Calculated properties

At the HSE06 level, K2CdSb(SH)S3 [P-1] shows a high-frequency dielectric constant ε∞ of 4.09, an optical index n of 2.02, an optical anisotropy Δn of 0.213, an electronic zero-frequency reflectivity R(0) of 0.114 and an electronic polarizability volume of 27.8 Å³ per formula unit.
According to r2SCAN, BaZnOS [Cmcm, no. 63] has a high-frequency dielectric constant ε∞ of 4.76, an ionic part of the relative permittivity of 10.4, an optical index n of 2.18, an optical anisotropy Δn of 0.163, an electronic zero-frequency reflectivity R(0) of 0.138 and an electronic polarizability volume of 10.4 Å³ per formula unit.
At the HSE06 level, Sc6IrO12 [R-3, no. 148] shows a high-frequency dielectric constant ε∞ of 5.24, an optical index n of 2.29, an optical anisotropy Δn of 0.061, an electronic zero-frequency reflectivity R(0) of 0.154 and an electronic polarizability volume of 30.0 Å³ per formula unit.
At the r2SCAN level, CaS2O7 [P-1] shows a high-frequency dielectric constant ε∞ of 2.10, an ionic part of the relative permittivity of 2.28, an optical index n of 1.45, an optical anisotropy Δn of 0.029, an electronic zero-frequency reflectivity R(0) of 0.034 and an electronic polarizability volume of 10.8 Å³ per formula unit.
According to r2SCAN, Ba3WO6 [C2/m, no. 12] has a high-frequency dielectric constant ε∞ of 4.20, an ionic part of the relative permittivity of 24.3, an optical index n of 2.05, an optical anisotropy Δn of 0.012, an electronic zero-frequency reflectivity R(0) of 0.118 and an electronic polarizability volume of 20.9 Å³ per formula unit.
At the r2SCAN level, InBS2 [R-3m] shows a high-frequency dielectric constant ε∞ of 7.85, an ionic part of the relative permittivity of 18.0, an optical index n of 2.80, an optical anisotropy Δn of 0.209, an electronic zero-frequency reflectivity R(0) of 0.225 and an electronic polarizability volume of 13.9 Å³ per formula unit.
According to r2SCAN+rVV10 and HSE06, NpO2F2 [R-3m] has a high-frequency dielectric constant ε∞ of 2.62, an ionic part of the relative permittivity of 3.27, an optical index n of 1.62, an optical anisotropy Δn of 0.101, an electronic zero-frequency reflectivity R(0) of 0.056 and an electronic polarizability volume of 6.34 Å³ per formula unit.
According to HSE06, AgPO3 [P21/c] has a high-frequency dielectric constant ε∞ of 2.96, an optical index n of 1.72, an optical anisotropy Δn of 0.044, an electronic zero-frequency reflectivity R(0) of 0.070 and an electronic polarizability volume of 6.24 Å³ per formula unit.
At the r2SCAN level, CaGe(PO4)2 [C2/c, no. 15] shows a high-frequency dielectric constant ε∞ of 2.86, an ionic part of the relative permittivity of 5.57, an optical index n of 1.69, an optical anisotropy Δn of 0.021, an electronic zero-frequency reflectivity R(0) of 0.066 and an electronic polarizability volume of 12.7 Å³ per formula unit.
According to r2SCAN and r2SCAN+rVV10, Cs3Er2Br9 [R-3c, no. 167] has a high-frequency dielectric constant ε∞ of 3.13, an ionic part of the relative permittivity of 3.58, an optical index n of 1.77, an optical anisotropy Δn of 0.003, an electronic zero-frequency reflectivity R(0) of 0.077 and an electronic polarizability volume of 49.3 Å³ per formula unit.
At the HSE06 level, Ba2CaNi3F12 [R-3m, no. 166] shows a high-frequency dielectric constant ε∞ of 2.35, an optical index n of 1.53, an optical anisotropy Δn of 0.014, an electronic zero-frequency reflectivity R(0) of 0.044 and an electronic polarizability volume of 18.7 Å³ per formula unit.
According to r2SCAN, K3PdHS2O6Cl2 [Cmc21, no. 36] (remark: has imaginary modes) has a high-frequency dielectric constant ε∞ of 2.70, an optical index n of 1.64, an optical anisotropy Δn of 0.125, an electronic zero-frequency reflectivity R(0) of 0.059, an electronic polarizability volume of 23.9 Å³ per formula unit and a highest polar LO phonon frequency of 1577 cm^-1.
According to r2SCAN and r2SCAN+rVV10, C6H12FeN8O8 [P-1, no. 2] has a high-frequency dielectric constant ε∞ of 3.69, an ionic part of the relative permittivity of 1.34, an optical index n of 1.92, an optical anisotropy Δn of 0.694, an electronic zero-frequency reflectivity R(0) of 0.099 and an electronic polarizability volume of 37.0 Å³ per formula unit.
According to r2SCAN+U+rVV10 and HSE06, CH2CoO3 [R-3, no. 148] has a high-frequency dielectric constant ε∞ of 2.53, an ionic part of the relative permittivity of 1.73, an optical index n of 1.59, an optical anisotropy Δn of 0.037, an electronic zero-frequency reflectivity R(0) of 0.052 and an electronic polarizability volume of 5.99 Å³ per formula unit.
At the HSE06 level, CaCu3Ga2Sb2O12 [Pn-3, no. 201] shows a high-frequency dielectric constant ε∞ of 4.24, an optical index n of 2.06, an optical anisotropy Δn of 0.000, an electronic zero-frequency reflectivity R(0) of 0.120 and an electronic polarizability volume of 25.7 Å³ per formula unit.
At the HSE06 level, MnScInS3 [Cmcm, no. 63] shows a high-frequency dielectric constant ε∞ of 7.96, an optical index n of 2.82, an optical anisotropy Δn of 0.037, an electronic zero-frequency reflectivity R(0) of 0.227 and an electronic polarizability volume of 22.1 Å³ per formula unit.
According to r2SCAN and r2SCAN+rVV10, Ba3LaYS6 [R-3c] has a high-frequency dielectric constant ε∞ of 5.18, an ionic part of the relative permittivity of 9.31, an optical index n of 2.27, an optical anisotropy Δn of 0.117, an electronic zero-frequency reflectivity R(0) of 0.152 and an electronic polarizability volume of 43.3 Å³ per formula unit.
According to HSE06, Ba2Sr2CaTi5O15 [Pm] has a high-frequency dielectric constant ε∞ of 4.91, an optical index n of 2.22, an optical anisotropy Δn of 0.071, an electronic zero-frequency reflectivity R(0) of 0.143 and an electronic polarizability volume of 41.5 Å³ per formula unit.
According to HSE06, KNaThF6 [P-3, no. 147] has a high-frequency dielectric constant ε∞ of 2.15, an optical index n of 1.46, an optical anisotropy Δn of 0.004, an electronic zero-frequency reflectivity R(0) of 0.036 and an electronic polarizability volume of 8.88 Å³ per formula unit.
According to HSE06, CH3O3PSn [P21/c] has a high-frequency dielectric constant ε∞ of 2.97, an optical index n of 1.72, an optical anisotropy Δn of 0.061, an electronic zero-frequency reflectivity R(0) of 0.071 and an electronic polarizability volume of 10.5 Å³ per formula unit.
At the HSE06 level, RbSH [P21/m] shows a high-frequency dielectric constant ε∞ of 2.66, an optical index n of 1.63, an optical anisotropy Δn of 0.068, an electronic zero-frequency reflectivity R(0) of 0.058 and an electronic polarizability volume of 6.54 Å³ per formula unit.
According to HSE06, OsCl4 [Cmmm, no. 65] has a high-frequency dielectric constant ε∞ of 4.37, an optical index n of 2.09, an optical anisotropy Δn of 0.458, an electronic zero-frequency reflectivity R(0) of 0.124 and an electronic polarizability volume of 14.7 Å³ per formula unit.
At the HSE06 level, Ba2Zn7F18 [P-1] shows a high-frequency dielectric constant ε∞ of 2.34, an optical index n of 1.53, an optical anisotropy Δn of 0.015, an electronic zero-frequency reflectivity R(0) of 0.044 and an electronic polarizability volume of 25.1 Å³ per formula unit.
According to r2SCAN, SrGa12O19 [P63/mmc, no. 194] (remark: has imaginary modes) has a high-frequency dielectric constant ε∞ of 3.88, an optical index n of 1.97, an optical anisotropy Δn of 0.019, an electronic zero-frequency reflectivity R(0) of 0.107, an electronic polarizability volume of 38.8 Å³ per formula unit and a highest polar LO phonon frequency of 752 cm^-1.
According to r2SCAN, Ba3La4O9 [R3, no. 146] has a high-frequency dielectric constant ε∞ of 3.96, an ionic part of the relative permittivity of 25.2, an optical index n of 1.99, an optical anisotropy Δn of 0.013, an electronic zero-frequency reflectivity R(0) of 0.110 and an electronic polarizability volume of 37.6 Å³ per formula unit.
According to HSE06, MgHgSe2 [P3m1, no. 156] has a high-frequency dielectric constant ε∞ of 6.35, an optical index n of 2.52, an optical anisotropy Δn of 0.088, an electronic zero-frequency reflectivity R(0) of 0.186 and an electronic polarizability volume of 16.8 Å³ per formula unit.
According to r2SCAN, BaSrCaSeO6 [F-43m, no. 216] has a high-frequency dielectric constant ε∞ of 3.73, an ionic part of the relative permittivity of 14.9, an optical index n of 1.93, an optical anisotropy Δn of 0.000, an electronic zero-frequency reflectivity R(0) of 0.101 and an electronic polarizability volume of 15.2 Å³ per formula unit.
At the r2SCAN level, Te2SO4F6 [P212121, no. 19] shows a high-frequency dielectric constant ε∞ of 2.67, an ionic part of the relative permittivity of 5.53, an optical index n of 1.63, an optical anisotropy Δn of 0.094, an electronic zero-frequency reflectivity R(0) of 0.058 and an electronic polarizability volume of 16.9 Å³ per formula unit.
At the r2SCAN level, Ba2Cu2HfS5 [C2/m, no. 12] shows a high-frequency dielectric constant ε∞ of 7.22, an ionic part of the relative permittivity of 18.5, an optical index n of 2.69, an optical anisotropy Δn of 0.313, an electronic zero-frequency reflectivity R(0) of 0.209 and an electronic polarizability volume of 35.8 Å³ per formula unit.
According to HSE06, SrGeO4H2 [I-42d, no. 122] has a high-frequency dielectric constant ε∞ of 2.84, an optical index n of 1.69, an optical anisotropy Δn of 0.040, an electronic zero-frequency reflectivity R(0) of 0.065 and an electronic polarizability volume of 8.19 Å³ per formula unit.
According to HSE06, SiO2 [I-42d] has a high-frequency dielectric constant ε∞ of 2.12, an optical index n of 1.46, an optical anisotropy Δn of 0.003, an electronic zero-frequency reflectivity R(0) of 0.034 and an electronic polarizability volume of 2.90 Å³ per formula unit. In experiments on SiO2 (amorphous), the electronic permittivity is 2.098 (extrapolated from visible refractive index, refractive index dispersion). In experiments on SiO2 (quartz, P3121), the refractive index is 1.5418 (at 656.3 nm, 293 K) and the size of the birefringence is 0.009 (approximate value).
According to r2SCAN and r2SCAN+rVV10, KCu2TaSe4 [Ama2, no. 40] has a high-frequency dielectric constant ε∞ of 5.57, an ionic part of the relative permittivity of 4.45, an optical index n of 2.36, an optical anisotropy Δn of 0.196, an electronic zero-frequency reflectivity R(0) of 0.164 and an electronic polarizability volume of 29.2 Å³ per formula unit.